DFT results

NiCu2In4 (R-3m) (+1% equibiaxial strain in (0001)) was studied in GGA-PBEsol, where its min. optical phonon freq. at Γ (imag. as negative) equals 73.50 cm⁻¹.